Formula & Symmetry & System & Method & Volume [Å³/atom] \\
\hline
Ta2As3P & Cm & +2% uniaxial strain along [001] & DFT-PBE & 18.0 \\